optB86b-vdW on r2SCAN geometries run on AlCTa2 (P63/mmc, No. 194), Zr_Al (remark: not checked against measurements) finished: defect formation energy of dissolved Zr, chemical potentials fixed by bulk Zr and bulk Al = 0.84 eV
r2SCAN on r2SCAN+rVV10 geometries run on AlN(10-10) with one OH on each surface Al atom and one H on each surface N atom, surface O atom (bonded to 2 H and Al; donating 2 H bonds to O; level with the adsorbate-free surface's top heavy atom) beside reacted WF6 (turned into F6OW (with O from the slab, on Al)), surface coverage 1.08 nm⁻² (remark: the surface is metastable, as it has a lower form; other products may be lower) finished: O Bader charge (ground state) = -1.46 e, Q_Bader of O (final state, incl. core-hole charge) = -0.89 e
r2SCAN ΔSCF on r2SCAN+rVV10 geometries run on Si(100)-2×1 surface saturated with H–Si–Si–OH dimers, all oriented the same way within a row, Si atom (bonded to 2 Cl, and to O of the surface) of intact adsorbed SiCl2, surface coverage 0.85 nm⁻² (remark: its lab check passed, but had no case like this; the surface is metastable, as it has a lower form; at best metastable, as a reacted form is lower) finished: Si 2p3/2 core-level binding energy (CLBE, from the surface's pre-adsorption vacuum level, aligned to one measured peak) = 106.27 eV, Si 2p3/2 binding energy shift relative to the substrate peak = 2.70 eV, ΔBE_initial(Si 2p3/2) vs. substrate peak = 1.07 eV, Si 2p3/2 XPS shift due to final-state effects, measured from the substrate's own peak = 1.63 eV
harmonic transition-state theory on optB88-vdW//rev-vdW-DF2 run on surface reaction CH2CCH2O_ads → CH2CCH2_ads + O_ads on single-crystal Co(0001) (remark: the same calculation in rev-vdW-DF2 missed its lab check on barriers; the program warned about an electronic state) finished: base-10 logarithm of the per-site reverse rate constant in s⁻¹ at 300 °C and unit coverages = 3.3
r²SCAN run on CSi (F-43m, No. 216), compressive loading in the [110] direction, uniaxial stress state (remark: past the first instability in r2SCAN) finished: dilatation ΔV/V0 at an applied compressive strain of 14% = -11.1 %, dilatation ΔV/V0 at an applied compressive strain of 16% = -12.7 %, dilatation ΔV/V0 at an applied compressive strain of 18% = -14.2 %, dilatation ΔV/V0 at an applied compressive strain of 20% = -14.9 %, dilatation ΔV/V0 at an applied compressive strain of 20.8% = -15.0 %, dilatation ΔV/V0 at an applied compressive strain of 22% = -15.3 %
r²SCAN run on single interstitial Ir atom in a-SiOCN:H with 11% H, charge state +2, ground-state site in each structural model, averaged over models (remark: the glass is a bond-switching model) finished: atoms-in-molecules (AIM) charge on Ir = -0.23 e, total spin moment M_tot = 1 μB
r2SCAN ΔSCF on r2SCAN+rVV10 geometries run on bare Cu(100), O atom (bonded to C; one of 4 alike) of intact adsorbed Mo(CO)6, coverage 0.99 per nm² (remark: not checked against measurements; at best metastable, as a reacted form is lower) finished: O 1s XPS chemical shift (work function of the adsorbate-free surface added) from O bound to C in gas-phase molybdenum hexacarbonyl = -2.45 eV, initial-state part of the O 1s shift (relative to O bonded to C in gaseous hexacarbonylmolybdenum, after adding the adsorbate-free surface's work function) = 0.00 eV, final-state (screening) part of the O 1s shift (relative to O bonded to C in gaseous hexacarbonylmolybdenum, after adding the adsorbate-free surface's work function) = -2.45 eV
CCSD(T)//ωB97X-D3(BJ) run on gas-phase reaction of AlH(CH3)2 with (CH3)2NNH2 to form Al(CH3N(CH3)NH)(CH3)2 by proton transfer and H2 elimination finished: reaction enthalpy ΔHr (298 K) = -101.1 kJ/mol
r2SCAN + a Boltzmann size-effect model run on CaIn4Ni (Cmcm, No. 63), single-crystalline, specularity parameter p = 0, average over crystal orientations (remark: not checked against measurements; its bulk resistivity comes from a calculation that missed its lab check) finished: film resistivity ρ at t = 5 nm, T = 295 K = 31.9 μΩ·cm, film resistivity ρ at t = 10 nm, T = 295 K = 23.8 μΩ·cm, film resistivity ρ at t = 20 nm, T = 295 K = 19.4 μΩ·cm, film resistivity ρ at t = 50 nm, T = 295 K = 16.7 μΩ·cm
r²SCAN run on NiSi2 (Fm-3m, No. 225), Cu solute, rich limits from the elemental reference phases or the onset of spontaneous vacancy formation, neglecting secondary compound phases (remark: this method missed its lab check) finished: equilibrium Ea for Si-vacancy-assisted diffusion from the ground-state site, Ni-rich = 1.79 eV, Q (V_Si mechanism, equilibrium, Si-rich, from the most stable site) = 1.95 eV
RPBE//rev-vdW-DF2 run on reaction Ti(CH3)Cl3* + H* → TiCl3* + CH4* on Si-terminated C54-TiSi2(111) precovered with 17.6 H per nm², slab cell with a surface area of 1.36 nm² (remark: the layer has a lower arrangement that the search missed; the barrier may be far too high, as the path may not begin at the reactant's lowest pose; the surface itself rearranges; the layer rearranges into a higher form than its reference, and a lower one may exist; the search may have missed a lower arrangement of the layer; may include a further rebuilding of the surface) finished: ΔEa,app (covered − clean), with gas-phase reference states = 1.07 eV
CCSD(T)//ωB97X-D3(BJ) run on gas-phase formation of Sn(SiHCl2)Cl and HCl from SnCl2 and SiH2Cl2 by silylation (remark: not checked against measurements; its basis overbinds saddles with such heavy atoms, so the barrier is probably too low) finished: activation enthalpy ΔH‡ at 298 K for the singlet pathway from isolated reactants = 140.0 kJ/mol